Simulation summary

Task: estimate the r²SCAN result for FeNi8 (I4/mmm).
Answer: bulk modulus K 219 GPa

Q: What does r²SCAN give for La4Cu4O4Se3S (P4mm)?
A: The bulk modulus K is 84 GPa.

Task: estimate the r²SCAN result for copper(I) sulfide (Cu2S) (R-3m).
Answer: bulk modulus K 24 GPa

Q: What does r²SCAN give for Na4B2O5 (C2/c)?
A: The bulk modulus K is 58 GPa.

Q: What does r²SCAN give for Ti5FeRu4 (P4/mmm)?
A: The bulk modulus K is 212 GPa.

Task: estimate the r²SCAN result for CuMnSnS4 (Imma).
Answer: bulk modulus K 81 GPa

Q: What does r²SCAN give for Co3GeN (Cmcm)?
A: The bulk modulus K is 196 GPa.

Task: estimate the r2SCAN+rVV10 result for AgBS2 (C2/c).
Answer: bulk modulus K 36 GPa

Q: What does r²SCAN give for NaBa3AuO6 (R-3c)?
A: The bulk modulus K is 91 GPa.

Q: What does r2SCAN+rVV10 give for C20H12Ag2O4 (C2/c)?
A: The bulk modulus K is 18 GPa.

Task: estimate the r²SCAN result for MgAu7 (Fm-3m).
Answer: bulk modulus K 140 GPa

Q: What does r2SCAN+rVV10 give for ZrSnS4 (Pmn2_1)?
A: The bulk modulus K is 35 GPa.

Q: What does r²SCAN give for YPtSn (Pnma)?
A: The bulk modulus K is 119 GPa.

Q: What does r²SCAN give for Ca2Ni9Ga (Cmmm)?
A: The bulk modulus K is 136 GPa.

Q: What does r²SCAN give for SrO2 (I4/mmm)?
A: The bulk modulus K is 87 GPa.

Task: estimate the r²SCAN result for La2ScSi2 (P4/mbm).
Answer: bulk modulus K 71 GPa